| crystal | case | method | remark | result |
|---|---|---|---|---|
| GeH4 adsorbed on amorphous Si3N4 with 4.3 NH2 and 4.3 NH per nm² | 0.86 intact molecules per nm² | RPBE-D3//r2SCAN+rVV10 | not checked against measurements; one small patch, and a learned potential made the glass; the surface is metastable, as it has a lower form | adsorption energy E_ads (negative = exothermic) -0.36 eV |
| Al2Me6 adsorbed on hydroxylated α-Al2O3(0001), with 15.3 bridging OH per nm² | 0.73 intact molecules per nm² | ωB97M-V//r2SCAN+rVV10 | not checked against measurements; partly dissociated, with a bond stretched by over 18% | adsorption energy E_ads (negative = exothermic) -1.50 eV |
| adsorbed SiI2 on Si-terminated Mo5Si3(110) | - | rev-vdW-DF2 | this method missed its lab check | E_ads (negative if bound) -2.82 eV; E_form (ref. HI(g), SiH4(g), H2(g)) -2.91 eV |
| AlMe2(OiPr) adsorbed on Si0.5Ge0.5(100)-(2×1), with one H on each dimer atom | 0.82 intact molecules per nm² | r2SCAN+rVV10 | not checked against measurements; one random arrangement of the alloy; counts from the monomer, though the vapour can be largely dimers; at best metastable, as a reacted form is lower in r2SCAN+rVV10 | adsorption energy E_ads (negative = exothermic) -0.60 eV |
| AsH3 adsorbate on Si–CH3-functionalized α-cristobalite SiO2(101) (Si–CH3: 4.9 nm⁻²) | 0.61 intact molecules per nm² | RPBE-D3//r2SCAN+rVV10 | not checked against measurements | adsorption energy E_ads (negative = exothermic) -0.21 eV |
| acetylacetone (enol) adsorbed on bare monoclinic HfO2(-111) | 0.76 intact molecules per nm² | rev-vdW-DF2//r2SCAN+rVV10 | at best metastable, as a reacted form is lower in r2SCAN+rVV10 | adsorption energy E_ads (negative = exothermic) -1.72 eV |
| SiF2 on Ru(0001) precovered with 0.25 ML O in hcp sites, (2×2) cell | 0.99 intact molecules per nm² | rev-vdW-DF2 | not checked against measurements; a bond of the surface opens | adsorption energy E_ads (negative = exothermic) -2.74 eV |
| Cl(ads) on Mo(110) predosed with Si to 14.3 atoms per nm² | slab area 1.12 × 10⁻¹⁴ cm² per cell | rev-vdW-DF2 | this method missed its lab check on clean surfaces | E_ads (negative if bound) -3.33 eV; shift in adsorption energy vs. the clean surface (positive if weaker) 1.09 eV |
| ScCl3 adsorbed on Al/Sc-terminated Al3Sc(111) | - | optB88-vdW//rev-vdW-DF2 | the same calculation in rev-vdW-DF2 missed its lab check | E_ads (negative if bound) -3.06 eV; reaction energy of formation from solid scandium, gaseous HCl and gaseous H2 -7.59 eV |
| NH3 adsorbed on hydroxylated bixbyite Y2O3(111), with 3.1 bridging OH per nm² | coverage 0.52 per nm², intact | r2SCAN+rVV10 | not checked against measurements; a bond of the surface opens | adsorption energy E_ads (negative = exothermic) -0.85 eV |
| SiH2(NHtBu)2 adsorbed on bare TiN(100) | 0.56 intact molecules per nm² | rev-vdW-DF2 | the same calculation in r2SCAN+rVV10 missed its lab check | adsorption energy E_ads (negative = exothermic) -2.12 eV |
| BCl3 on a Si(100)-(2×1) slab whose dimer atoms each carry one Cl | 0.85 intact molecules per nm² | HSE06-D3//r2SCAN+rVV10 | not checked against measurements | adsorption energy E_ads (negative = exothermic) -0.30 eV |